Relaxed structures from a DFT study of P on Si's site at the Si core of the Frank partial of vacancy type in SiC (P63mc)

They can include metastable forms and reference structures, such as a clean host or a free molecule. Learned potentials proposed many of the starting structures, and made any amorphous part.

The defect in the dipole's cell (C360PSi359, net moment 1 μB), relaxed in r2SCAN:
720
Lattice="15.9459 -19.0004 0.0069 16.0182 19.0004 0.1043 0 0 12.3107" pbc="T T T"
Si 19.472 -8.435 0.047
C 14.196 -6.488 0.048
C 21.253 -8.995 0.05
Si 24.796 -8.048 0.065
C 19.482 -6.547 0.067
Si 15.981 -5.929 0.065
Si 21.235 -5.868 0.074
C 16.031 -4.059 0.099
C 21.26 -4.002 0.084
C 10.708 -3.707 0.065
Si 17.794 -3.437 0.102
Si 12.548 -3.336 0.099
Si 22.987 -3.312 0.08
C 17.873 -1.565 0.136
Si 16.132 -0.934 0.149
Si 21.352 -0.907 0.13
C 8.988 2.864 0.118
C 19.493 3.419 0.139
Si 21.254 3.978 0.129
Si 16.033 4.056 0.143
C 10.689 5.605 0.114
Si 7.118 5.745 0.066
C 21.278 5.844 0.1
C 16.011 5.93 0.117
Si 12.459 6.374 0.115
Si 17.773 6.569 0.108
C 7.127 7.654 0.064
C 12.468 8.254 0.095
C 17.768 8.463 0.088
Si 10.66 8.679 0.086
Si 15.993 9.077 0.089
C 10.661 10.564 0.066
C 12.691 -1.511 0.18
Si 10.98 -0.87 0.231
C 16.121 0.93 0.177
C 21.266 0.914 0.239
Si 19.536 1.547 0.186
Si 14.388 1.55 0.197
C 14.293 3.41 0.156
Si 10.734 3.745 0.151
C 11.042 0.918 0.289
Si 9.222 1.023 0.395
Si 6.354 0.23 1.223
C 4.492 -0.357 1.348
C 7.997 -3.317 1.406
C 2.625 -2.902 1.448
Si 4.456 -2.306 1.42
Si 0.791 0.325 1.434
C 25.287 0.459 1.433
C 16.785 -16.753 1.475
C 18.619 -14.2 1.521
C 13.236 -14.036 1.507
Si 15.033 -13.487 1.517
Si 20.407 -13.519 1.548
C 15.043 -11.569 1.544
C 9.732 -11.099 1.521
Si 13.286 -10.822 1.538
C 7.944 -8.387 1.503
Si 11.513 -8.147 1.539
C 6.163 -5.675 1.477
Si 7.969 -5.224 1.463
Si 27.196 0.533 1.525
C 6.349 2.285 1.479
Si 2.665 2.877 1.472
C 20.402 -11.588 1.573
Si 18.607 -10.997 1.562
C 18.598 -9.096 1.58
C 13.266 -8.929 1.555
C 23.924 -8.748 1.602
Si 16.829 -8.457 1.576
Si 22.116 -8.308 1.596
C 16.845 -6.568 1.6
C 22.116 -6.439 1.609
C 11.519 -6.264 1.556
Si 18.609 -5.937 1.61
Si 13.339 -5.831 1.589
Si 23.86 -5.715 1.607
C 18.65 -4.065 1.633
C 13.398 -3.982 1.634
C 23.839 -3.895 1.605
Si 15.182 -3.417 1.643
Si 20.398 -3.403 1.636
Si 9.816 -3.011 1.607
Si 25.472 -2.961 1.603
C 29.091 -2.931 1.568
Si 24.225 -1.077 1.572
C 30.897 -0.305 1.553
C 27.373 2.521 1.577
Si 29.19 3.028 1.586
Si 8.038 3.306 1.631
Si 23.882 3.791 1.586
C 8.029 5.218 1.617
C 23.936 5.642 1.596
C 18.642 5.93 1.65
Si 25.756 6.001 1.609
Si 9.777 6.096 1.645
Si 20.419 6.502 1.637
C 9.797 7.982 1.627
Si 7.982 8.372 1.606
C 15.122 8.424 1.631
C 20.418 8.388 1.62
Si 23.994 8.721 1.611
Si 13.329 8.942 1.63
Si 18.657 9.075 1.623
C 13.316 10.846 1.609
C 18.641 10.975 1.606
Si 11.508 11.301 1.602
Si 22.202 11.414 1.603
Si 16.858 11.633 1.605
C 11.488 13.229 1.586
C 16.838 13.556 1.587
Si 13.214 14.093 1.584
Si 18.638 14.173 1.579
Si 14.968 16.759 1.56
C 15.277 -1.554 1.687
C 20.494 -1.547 1.665
Si 13.55 -0.915 1.716
Si 18.732 -0.935 1.676
C 13.566 0.927 1.747
C 18.69 0.927 1.719
Si 16.956 1.561 1.713
C 11.679 3.321 1.701
C 16.896 3.438 1.684
C 22.097 3.352 1.671
Si 13.41 3.99 1.69
Si 18.644 4.052 1.676
C 13.372 5.842 1.659
Si 15.127 6.536 1.653
C 9.949 -1.179 1.799
Si 11.827 1.506 1.802
Si 22.182 1.498 1.81
C 8.763 -0.07 2.044
C 7.281 -0.56 2.61
Si 7.179 -2.511 2.9
Si 3.566 0.305 2.921
Si 24.475 1.27 2.928
C 14.045 -16.691 3.015
Si 15.875 -16.097 3.02
Si 8.846 -7.85 3.042
C 8.832 -5.95 3.019
Si 5.311 -4.948 3.009
C 5.343 -3.004 2.969
C 1.719 -0.325 2.961
C 3.587 2.237 3.002
Si 5.404 2.907 3.027
C 15.916 -14.172 3.051
Si 17.714 -13.556 3.064
Si 12.383 -13.297 3.051
C 17.718 -11.637 3.094
C 12.385 -11.382 3.073
Si 15.942 -10.969 3.088
Si 21.264 -10.887 3.121
Si 10.637 -10.57 3.063
C 15.936 -9.073 3.108
C 21.252 -8.998 3.129
C 10.6 -8.677 3.072
Si 14.178 -8.365 3.101
Si 19.472 -8.436 3.125
Si 24.797 -8.041 3.143
C 14.196 -6.487 3.126
C 19.48 -6.548 3.146
C 24.798 -6.169 3.141
Si 15.981 -5.929 3.142
Si 10.66 -5.571 3.094
Si 26.516 -5.261 3.139
C 10.709 -3.707 3.143
Si 22.986 -3.312 3.146
C 26.489 -3.332 3.125
Si 28.156 -2.32 3.113
C 23.153 -1.421 3.125
C 28.072 -0.269 3.074
Si 29.964 0.358 3.093
C 24.706 3.096 3.109
Si 26.546 3.324 3.124
C 5.384 4.871 3.079
C 26.606 5.248 3.145
Si 7.118 5.745 3.143
Si 23.077 6.324 3.144
C 7.127 7.654 3.142
C 23.078 8.201 3.149
C 10.663 10.567 3.143
C 21.303 10.845 3.144
C 15.972 10.983 3.147
Si 14.173 11.555 3.144
Si 19.538 11.585 3.142
C 14.141 13.498 3.126
C 19.526 13.507 3.122
Si 15.926 14.189 3.122
C 15.895 16.118 3.102
Si 17.724 16.752 3.089
Si 21.233 -5.866 3.151
C 16.032 -4.06 3.176
C 21.252 -4.002 3.167
Si 17.795 -3.437 3.179
Si 12.549 -3.336 3.177
C 17.874 -1.566 3.212
Si 16.133 -0.934 3.226
Si 21.354 -0.906 3.211
C 8.988 2.864 3.195
C 14.293 3.41 3.233
C 19.492 3.42 3.217
Si 10.734 3.745 3.228
Si 21.253 3.98 3.207
Si 16.033 4.056 3.22
C 10.689 5.605 3.191
C 21.278 5.846 3.178
C 16.011 5.931 3.194
Si 12.458 6.375 3.193
Si 17.773 6.569 3.186
C 12.468 8.255 3.172
C 17.768 8.463 3.165
Si 10.66 8.682 3.163
Si 21.322 8.953 3.155
Si 15.992 9.078 3.166
C 12.691 -1.511 3.257
Si 10.98 -0.87 3.309
C 16.121 0.93 3.253
C 21.262 0.917 3.319
Si 19.535 1.548 3.265
Si 14.388 1.55 3.275
C 11.042 0.918 3.366
Si 9.222 1.023 3.473
Si 6.354 0.23 4.301
C 4.491 -0.358 4.425
Si 7.969 -5.224 4.54
C 7.997 -3.317 4.484
C 2.623 -2.902 4.526
Si 4.454 -2.306 4.497
Si 0.79 0.325 4.511
C 25.277 0.462 4.506
Si 2.665 2.877 4.55
C 16.784 -16.753 4.553
C 18.619 -14.2 4.599
C 13.236 -14.036 4.585
Si 15.033 -13.487 4.594
Si 20.406 -13.519 4.626
C 15.043 -11.569 4.621
C 9.732 -11.099 4.599
Si 18.607 -10.997 4.639
Si 13.286 -10.822 4.616
C 13.266 -8.929 4.633
C 7.944 -8.388 4.58
Si 11.513 -8.147 4.617
C 11.519 -6.264 4.634
C 6.163 -5.675 4.555
Si 24.224 -1.084 4.64
C 30.897 -0.305 4.631
Si 27.19 0.532 4.598
C 6.349 2.285 4.557
Si 14.968 16.759 4.642
C 20.402 -11.589 4.651
C 18.598 -9.097 4.658
C 23.924 -8.748 4.679
Si 16.829 -8.457 4.654
Si 22.117 -8.307 4.673
C 16.844 -6.568 4.679
C 22.117 -6.439 4.686
Si 18.608 -5.937 4.688
Si 13.339 -5.831 4.667
Si 23.862 -5.71 4.681
C 18.646 -4.065 4.713
C 13.399 -3.982 4.711
C 23.843 -3.891 4.68
Si 15.183 -3.417 4.721
Si 20.393 -3.403 4.712
Si 9.816 -3.011 4.685
Si 25.488 -2.964 4.676
C 29.104 -2.93 4.656
C 20.489 -1.546 4.744
C 27.372 2.521 4.655
Si 29.189 3.027 4.663
Si 8.038 3.306 4.708
C 22.095 3.355 4.749
Si 23.881 3.794 4.665
C 8.03 5.218 4.695
C 23.935 5.644 4.675
C 13.372 5.842 4.736
C 18.642 5.931 4.728
Si 25.756 6.001 4.687
Si 9.777 6.097 4.722
Si 15.127 6.536 4.73
Si 20.419 6.503 4.715
C 9.798 7.983 4.705
Si 7.982 8.373 4.683
C 15.123 8.424 4.709
C 20.418 8.388 4.698
Si 23.994 8.721 4.689
Si 13.33 8.942 4.707
Si 18.656 9.075 4.7
C 13.317 10.845 4.687
C 18.64 10.976 4.684
Si 11.51 11.302 4.681
Si 22.202 11.414 4.68
Si 16.857 11.633 4.682
C 11.491 13.22 4.671
C 16.837 13.557 4.664
Si 13.214 14.094 4.665
Si 18.636 14.173 4.656
C 15.278 -1.554 4.765
Si 13.55 -0.915 4.794
Si 18.73 -0.935 4.755
C 13.566 0.927 4.824
C 18.686 0.927 4.797
Si 16.954 1.562 4.79
C 11.679 3.321 4.779
C 16.895 3.439 4.762
Si 13.411 3.99 4.768
Si 18.644 4.053 4.753
C 9.949 -1.179 4.877
Si 11.827 1.506 4.879
Si 22.176 1.501 4.891
C 8.763 -0.07 5.121
C 7.281 -0.56 5.688
C 5.343 -3.004 6.046
Si 7.179 -2.511 5.978
C 1.719 -0.325 6.039
Si 3.566 0.305 5.998
Si 24.468 1.271 6.002
C 14.044 -16.691 6.093
Si 15.875 -16.097 6.097
C 15.915 -14.172 6.128
Si 17.713 -13.556 6.142
Si 12.383 -13.297 6.128
Si 10.637 -10.57 6.141
C 10.6 -8.677 6.15
Si 8.846 -7.85 6.119
C 8.832 -5.95 6.097
Si 5.311 -4.948 6.086
C 3.587 2.237 6.079
Si 5.404 2.907 6.105
C 17.718 -11.637 6.171
C 12.385 -11.382 6.15
Si 15.942 -10.969 6.166
Si 21.264 -10.887 6.199
C 15.936 -9.073 6.186
C 21.252 -8.998 6.206
Si 14.177 -8.366 6.179
Si 19.472 -8.436 6.202
Si 24.797 -8.041 6.219
C 14.196 -6.488 6.204
C 19.48 -6.548 6.224
C 24.798 -6.169 6.219
Si 15.981 -5.929 6.221
Si 21.233 -5.867 6.226
Si 10.66 -5.571 6.172
Si 26.516 -5.262 6.217
C 21.252 -4.002 6.244
C 10.709 -3.707 6.22
Si 22.985 -3.312 6.214
C 26.489 -3.332 6.222
Si 28.155 -2.32 6.193
C 23.151 -1.42 6.203
C 28.07 -0.269 6.152
Si 29.963 0.358 6.169
C 24.705 3.096 6.187
Si 26.545 3.323 6.201
C 5.384 4.871 6.157
C 26.605 5.248 6.223
Si 7.118 5.745 6.221
Si 23.077 6.323 6.223
C 7.127 7.654 6.219
C 23.078 8.201 6.227
C 17.768 8.463 6.243
Si 10.66 8.682 6.242
Si 21.322 8.952 6.233
Si 15.992 9.078 6.244
C 10.662 10.567 6.223
C 21.303 10.845 6.221
C 15.972 10.983 6.225
Si 14.173 11.555 6.222
Si 19.538 11.585 6.219
C 14.141 13.498 6.208
C 19.526 13.506 6.199
Si 15.926 14.189 6.201
C 15.895 16.118 6.184
Si 17.724 16.751 6.168
C 16.032 -4.06 6.255
Si 17.795 -3.437 6.258
Si 12.549 -3.336 6.254
C 17.873 -1.566 6.291
C 12.691 -1.511 6.335
Si 16.133 -0.934 6.305
Si 21.351 -0.906 6.286
C 16.12 0.93 6.331
Si 19.53 1.549 6.342
C 8.988 2.864 6.273
C 14.293 3.41 6.311
C 19.491 3.42 6.295
Si 10.734 3.745 6.306
Si 21.252 3.981 6.285
Si 16.033 4.056 6.298
C 10.689 5.605 6.269
C 21.278 5.846 6.256
C 16.011 5.931 6.272
Si 12.458 6.375 6.271
Si 17.773 6.569 6.264
C 12.468 8.255 6.25
Si 10.98 -0.87 6.386
C 11.042 0.918 6.444
C 21.255 0.916 6.396
Si 14.387 1.55 6.352
Si 9.222 1.023 6.551
Si 6.355 0.23 7.378
C 4.492 -0.357 7.503
C 16.784 -16.753 7.63
C 6.163 -5.675 7.632
Si 7.969 -5.224 7.618
C 7.997 -3.317 7.561
C 2.625 -2.902 7.603
Si 4.456 -2.306 7.575
Si 0.791 0.325 7.588
C 25.278 0.462 7.583
C 6.349 2.285 7.635
Si 2.665 2.877 7.627
C 18.619 -14.2 7.677
C 13.236 -14.037 7.662
Si 15.032 -13.488 7.672
Si 20.407 -13.519 7.703
C 15.043 -11.569 7.699
C 20.402 -11.588 7.729
C 9.732 -11.1 7.677
Si 18.607 -10.997 7.717
Si 13.286 -10.822 7.693
C 18.598 -9.096 7.736
C 13.266 -8.929 7.71
Si 16.829 -8.457 7.731
C 7.944 -8.388 7.658
Si 22.116 -8.308 7.749
Si 11.513 -8.147 7.695
C 11.519 -6.264 7.711
Si 13.339 -5.831 7.745
Si 25.471 -2.96 7.749
C 29.091 -2.931 7.743
Si 24.222 -1.076 7.71
C 30.896 -0.305 7.708
Si 27.19 0.534 7.673
C 27.372 2.521 7.732
Si 29.189 3.027 7.74
Si 23.881 3.789 7.744
C 16.838 13.556 7.742
Si 13.214 14.093 7.746
Si 18.638 14.173 7.734
Si 14.968 16.759 7.723
C 23.924 -8.748 7.756
C 16.845 -6.568 7.757
C 22.116 -6.439 7.763
Si 18.609 -5.937 7.765
Si 23.86 -5.714 7.754
C 18.649 -4.065 7.793
C 13.398 -3.982 7.789
C 23.838 -3.894 7.755
Si 15.182 -3.417 7.799
Si 20.397 -3.404 7.789
Si 9.816 -3.011 7.762
C 15.277 -1.554 7.843
C 20.492 -1.547 7.823
Si 18.73 -0.935 7.833
Si 8.038 3.306 7.786
C 16.895 3.439 7.84
C 22.095 3.352 7.827
Si 13.41 3.99 7.845
Si 18.643 4.053 7.831
C 8.029 5.218 7.772
C 23.936 5.64 7.754
C 13.372 5.842 7.814
C 18.642 5.93 7.806
Si 25.755 6 7.765
Si 9.777 6.096 7.799
Si 15.127 6.536 7.808
Si 20.418 6.503 7.793
C 9.797 7.982 7.782
Si 7.982 8.371 7.76
C 15.122 8.424 7.787
C 20.418 8.388 7.776
Si 23.994 8.721 7.767
Si 13.329 8.942 7.785
Si 18.657 9.075 7.778
C 13.316 10.846 7.765
C 18.641 10.975 7.762
Si 11.508 11.301 7.761
Si 22.202 11.414 7.758
Si 16.858 11.633 7.76
C 11.488 13.229 7.756
Si 13.55 -0.915 7.871
C 13.566 0.927 7.902
C 18.684 0.926 7.874
Si 16.953 1.561 7.868
C 11.679 3.321 7.856
C 9.949 -1.179 7.955
Si 11.827 1.506 7.957
Si 22.174 1.498 7.963
C 8.763 -0.069 8.199
C 7.281 -0.56 8.765
C 5.344 -3.003 9.124
Si 7.179 -2.511 9.055
C 1.72 -0.324 9.116
Si 3.567 0.305 9.076
Si 24.467 1.261 9.084
C 14.045 -16.691 9.17
Si 15.876 -16.097 9.175
C 15.915 -14.172 9.206
Si 17.714 -13.556 9.219
Si 12.383 -13.298 9.205
C 17.718 -11.637 9.249
C 12.385 -11.383 9.228
Si 15.942 -10.969 9.243
Si 10.637 -10.57 9.219
C 10.6 -8.677 9.227
Si 8.846 -7.85 9.197
C 8.832 -5.95 9.175
Si 10.66 -5.571 9.25
Si 5.312 -4.948 9.164
C 28.073 -0.267 9.231
Si 29.969 0.36 9.247
C 3.587 2.237 9.157
Si 5.405 2.907 9.182
C 5.384 4.871 9.235
Si 17.728 16.752 9.245
Si 21.264 -10.886 9.277
C 15.936 -9.073 9.264
C 21.253 -8.995 9.285
Si 14.177 -8.366 9.256
Si 19.472 -8.435 9.28
Si 24.796 -8.048 9.296
C 14.196 -6.488 9.281
C 19.482 -6.547 9.302
C 24.795 -6.172 9.295
Si 15.981 -5.929 9.298
Si 21.235 -5.868 9.303
Si 26.509 -5.282 9.302
C 16.031 -4.059 9.332
C 21.26 -4.002 9.328
C 10.709 -3.707 9.298
Si 17.794 -3.436 9.335
Si 12.548 -3.336 9.332
Si 22.985 -3.311 9.281
C 26.438 -3.321 9.343
Si 28.163 -2.301 9.281
C 23.162 -1.429 9.285
C 24.706 3.086 9.269
Si 26.545 3.32 9.279
C 26.605 5.246 9.301
C 10.689 5.605 9.346
Si 7.118 5.745 9.298
C 21.278 5.845 9.334
C 16.011 5.93 9.35
Si 23.077 6.323 9.301
Si 12.459 6.374 9.348
Si 17.773 6.569 9.342
C 7.127 7.654 9.297
C 23.077 8.201 9.305
C 12.468 8.254 9.328
C 17.768 8.463 9.321
Si 10.66 8.679 9.319
Si 21.322 8.952 9.311
Si 15.993 9.077 9.322
C 10.661 10.564 9.3
C 21.303 10.845 9.299
C 15.973 10.982 9.303
Si 14.175 11.553 9.3
Si 19.538 11.585 9.297
C 14.144 13.496 9.284
C 19.527 13.506 9.277
Si 15.929 14.189 9.278
C 15.9 16.117 9.26
C 17.873 -1.565 9.369
C 12.691 -1.51 9.413
Si 16.132 -0.934 9.382
Si 21.348 -0.907 9.366
C 16.121 0.93 9.41
Si 19.531 1.547 9.418
Si 14.387 1.55 9.43
C 8.988 2.864 9.351
C 14.293 3.41 9.389
C 19.492 3.419 9.372
Si 10.734 3.745 9.383
Si 21.253 3.979 9.362
Si 16.033 4.056 9.376
Si 10.98 -0.87 9.464
C 11.042 0.918 9.522
C 21.256 0.913 9.471
Si 9.222 1.023 9.628
Si 6.355 0.23 10.456
C 7.997 -3.317 10.639
C 4.492 -0.357 10.581
C 16.785 -16.752 10.708
C 13.235 -14.038 10.74
Si 15.032 -13.488 10.75
C 7.944 -8.388 10.736
C 6.164 -5.675 10.71
Si 7.969 -5.224 10.695
C 2.626 -2.902 10.681
Si 4.456 -2.306 10.653
Si 0.793 0.325 10.666
C 25.294 0.426 10.668
C 6.349 2.285 10.712
Si 2.665 2.878 10.705
C 18.619 -14.2 10.754
Si 20.407 -13.519 10.781
C 15.043 -11.569 10.777
C 20.402 -11.588 10.807
C 9.732 -11.1 10.754
Si 18.607 -10.997 10.795
Si 13.286 -10.822 10.771
C 18.598 -9.096 10.813
C 13.266 -8.929 10.788
C 23.924 -8.748 10.835
Si 16.829 -8.457 10.809
Si 22.119 -8.306 10.828
Si 11.513 -8.147 10.772
C 16.845 -6.568 10.834
C 22.123 -6.429 10.841
C 11.519 -6.264 10.789
Si 18.609 -5.937 10.843
Si 13.339 -5.831 10.822
Si 23.872 -5.723 10.835
C 23.881 -3.876 10.835
Si 9.816 -3.011 10.84
P 25.454 -2.958 10.83
C 29.105 -2.929 10.811
Si 24.187 -1.063 10.797
C 30.899 -0.304 10.786
Si 27.2 0.531 10.756
C 27.372 2.517 10.81
Si 29.19 3.026 10.818
Si 23.882 3.79 10.82
C 8.029 5.218 10.85
C 23.935 5.641 10.831
Si 25.755 6 10.842
Si 7.981 8.371 10.838
Si 23.994 8.721 10.844
C 13.318 10.842 10.842
C 18.641 10.975 10.839
Si 11.511 11.293 10.837
Si 22.202 11.414 10.836
Si 16.859 11.633 10.838
C 11.493 13.215 10.827
C 16.839 13.556 10.82
Si 13.218 14.09 10.82
Si 18.638 14.173 10.812
Si 14.976 16.76 10.797
C 18.648 -4.065 10.868
C 13.398 -3.982 10.867
Si 15.182 -3.417 10.876
Si 20.393 -3.403 10.868
C 15.277 -1.554 10.92
C 20.49 -1.547 10.9
Si 13.55 -0.915 10.949
Si 18.729 -0.934 10.911
Si 16.955 1.562 10.946
Si 8.038 3.306 10.864
C 11.679 3.321 10.934
C 22.098 3.349 10.903
C 16.895 3.439 10.917
Si 13.41 3.989 10.923
Si 18.644 4.052 10.909
C 13.372 5.842 10.891
C 18.642 5.93 10.883
Si 9.777 6.095 10.877
Si 15.127 6.535 10.886
Si 20.419 6.502 10.871
C 9.797 7.981 10.86
C 15.123 8.423 10.865
C 20.418 8.388 10.853
Si 13.33 8.94 10.863
Si 18.657 9.075 10.856
C 9.949 -1.179 11.032
C 13.566 0.927 10.98
C 18.687 0.927 10.953
Si 11.827 1.506 11.035
Si 22.178 1.494 11.034
C 8.763 -0.07 11.277
C 7.281 -0.56 11.843
Si 7.179 -2.511 12.133
C 14.045 -16.691 12.248
Si 5.312 -4.948 12.242
C 5.344 -3.003 12.202
C 1.72 -0.324 12.194
Si 3.567 0.305 12.154
Si 24.482 1.26 12.171
C 3.587 2.237 12.235
Si 15.876 -16.097 12.253
C 15.916 -14.172 12.284
Si 17.714 -13.556 12.297
Si 12.383 -13.297 12.283
C 17.718 -11.637 12.326
C 12.385 -11.383 12.306
Si 15.942 -10.969 12.321
Si 10.637 -10.57 12.296
C 15.936 -9.073 12.341
C 10.6 -8.677 12.305
Si 14.177 -8.366 12.334
Si 8.846 -7.85 12.274
C 8.832 -5.949 12.252
Si 10.66 -5.571 12.327
C 26.439 -3.32 12.314
Si 28.163 -2.302 12.334
C 28.076 -0.267 12.307
Si 29.97 0.36 12.326
Si 5.405 2.907 12.26
C 24.707 3.088 12.339
C 5.384 4.871 12.313
C 15.9 16.118 12.336
Si 17.728 16.752 12.323
Si 21.264 -10.886 12.354
C 24.795 -6.172 12.374
Si 26.509 -5.282 12.364
C 23.166 -1.429 12.355
Si 26.547 3.322 12.357
C 26.605 5.246 12.378
Si 23.077 6.324 12.378
C 23.077 8.201 12.382
Si 21.322 8.953 12.388
C 21.303 10.845 12.377
C 15.973 10.982 12.38
Si 14.175 11.553 12.377
Si 19.538 11.585 12.375
C 14.144 13.497 12.36
C 19.527 13.506 12.355
Si 15.929 14.189 12.355
